DFT results

RuCo3 intermetallic (No. 166) ((0001)-plane biaxial strain: -2%) was studied in DFT-PBEsol, where its average DOS within approximately ±0.2 eV of the Fermi level equals 1.323 states/eV per atom, its ⟨vF⟩ equals 3.137 10⁵ m/s, its spin polarization ratio near the Fermi energy equals -33.00 %, its highest spin moment of any atom equals 1.589 μ_B, its strain energy Es equals 17.52 meV per atom and its average in-plane stress (tensile positive) equals -13.01 GPa. Within DFT-PBE, V2WTa intermetallic (No. 225) is found to have an average DOS within approximately ±0.2 eV of the Fermi level of 1.302 states/eV per atom, a ⟨vF⟩ of 4.626 10⁵ m/s, a Hill shear modulus of 56.47 GPa, an aggregate Young's modulus Y (VRH) of 155.7 GPa, a C11 of 313.4 GPa and a C12 of 164.6 GPa. AuAg2Bi2 intermetallic (No. 64) (at p = 0.5 GPa) was studied in DFT-PBEsol, where its average DOS within approximately ±0.2 eV of the Fermi level equals 0.414 states/eV per atom. PtNiGeSi (No. 6) was studied in PW91, where its average DOS within approximately ±0.2 eV of the Fermi level equals 0.270 states/eV per atom. Within revTPSS, GaAlNAs (No. 25) (in the unit cell of GaAlNSb) is found to have an average DOS within approximately ±0.2 eV of the Fermi level of 0.243 states/eV per atom and a ⟨vF⟩ of 7.911 10⁵ m/s. Within DFT-PBEsol, lithium silver germanide (Li2AgGe) (No. 225) is found to have an average DOS within approximately ±0.2 eV of the Fermi level of 0.293 states/eV per atom, a ⟨vF⟩ of 10.09 10⁵ m/s, a Hill shear modulus of 18.18 GPa, an aggregate Young's modulus Y (VRH) of 48.94 GPa, a C11 of 55.18 GPa and a C12 of 51.92 GPa. Within DFT (LDA), 1T-PtSe2 (No. 164) (at p = 2 GPa) is found to have an average DOS within approximately ±0.2 eV of the Fermi level of 0.252 states/eV per atom and a ⟨vF⟩ of 4.984 10⁵ m/s. lanthanum iron aluminum oxide (La2FeAlO6) (No. 148) ((0001)-plane biaxial strain: -3%) was studied in vdW-DF-cx, where its average DOS within approximately ±0.2 eV of the Fermi level equals 0.445 states/eV per atom, its spin polarization ratio near the Fermi energy equals -100 % and its highest spin moment of any atom equals 0.844 μ_B. Hf2NO (No. 166) was studied in DFT-PBEsol, where its average DOS within approximately ±0.2 eV of the Fermi level equals 0.398 states/eV per atom and its ⟨vF⟩ equals 7.034 10⁵ m/s. Within DFT-PBE, NiCu2Zn intermetallic (No. 123) is found to have an average DOS within approximately ±0.2 eV of the Fermi level of 0.279 states/eV per atom and a ⟨vF⟩ of 6.339 10⁵ m/s. A15 Ta3Ge (No. 223) was studied in r²SCAN+rVV10, where its average DOS within approximately ±0.2 eV of the Fermi level equals 1.009 states/eV per atom. MnPt2Al (Fm-3m) was studied in revPBE, where its average DOS within approximately ±0.2 eV of the Fermi level equals 0.484 states/eV per atom, its ⟨vF⟩ equals 6.676 10⁵ m/s, its spin polarization ratio near the Fermi energy equals -16.09 % and its highest spin moment of any atom equals 3.694 μ_B. Within DFT (LDA), SiSn (Cm) (+1.5% biaxial strain in the (001) plane) (remark: doubtful: the average over energy may be far from the value at the Fermi level itself, and can even change the other way) is found to have an average DOS within approximately ±0.2 eV of the Fermi level of 0.060 states/eV per atom. Within DFT-PBE, TiCo intermetallic (No. 221) (remark: not the ground state) is found to have an average DOS within approximately ±0.2 eV of the Fermi level of 0.863 states/eV per atom, a ⟨vF⟩ of 3.479 10⁵ m/s, a spin polarization ratio near the Fermi energy of 47.19 %, a highest spin moment of any atom of 0.979 μ_B and a ΔE relative to P-6m2 of -380.7 meV per atom. Within DFT-PBEsol, PtPdGeSi (No. 6) (-2% [100] uniaxial strain) is found to have an average DOS within approximately ±0.2 eV of the Fermi level of 0.250 states/eV per atom, a strain energy Es of 3.241 meV per atom and a tension-positive uniaxial stress of -3.334 GPa. ordered Ni2Ge0.5Sn0.5 (No. 187) (at p = 5 GPa) was studied in AM05, where its average DOS within approximately ±0.2 eV of the Fermi level equals 0.609 states/eV per atom. Sn3Ge4C (No. 156) ((10-10)-plane biaxial strain: -0.75%) was studied in DFT-PBE (remark: doubtful), where its average DOS within approximately ±0.2 eV of the Fermi level equals 0.120 states/eV per atom. Within WC, TaNbV intermetallic (No. 74) ((001)-plane biaxial strain: -2.25%) (remark: doubtful: the average over energy may be far from the value at the Fermi level itself, and can even change the other way) is found to have an average DOS within approximately ±0.2 eV of the Fermi level of 0.978 states/eV per atom. Within DFT (LDA), B2 RuTi (No. 221) is found to have an average DOS within approximately ±0.2 eV of the Fermi level of 0.277 states/eV per atom and a ⟨vF⟩ of 6.859 10⁵ m/s. Within rSCAN, Rh (Fm-3m) is found to have an average DOS within approximately ±0.2 eV of the Fermi level of 1.278 states/eV per atom and a ⟨vF⟩ of 6.267 10⁵ m/s. Within DFT-PBE, TaWCN (No. 25) ((001)-plane biaxial strain: +2%) is found to have an average DOS within approximately ±0.2 eV of the Fermi level of 0.067 states/eV per atom. Within rev-vdW-DF2, CoPdGeSi (No. 99) is found to have an average DOS within approximately ±0.2 eV of the Fermi level of 0.585 states/eV per atom and a ⟨vF⟩ of 3.243 10⁵ m/s. Ba2PTaO6 (No. 123) was studied in DFT (LDA), where its average DOS within approximately ±0.2 eV of the Fermi level equals 0.056 states/eV per atom, its Hill shear modulus equals 95.08 GPa, its aggregate Young's modulus Y (VRH) equals 237.2 GPa, its C11 equals 341.0 GPa, its C12 equals 107.9 GPa and its C13 equals 94.87 GPa. Within rSCAN, TaTiRu2 intermetallic (No. 123) (sheared by +4.5% between the [110] and [001] axes) (remark: doubtful) is found to have an average DOS within approximately ±0.2 eV of the Fermi level of 0.812 states/eV per atom.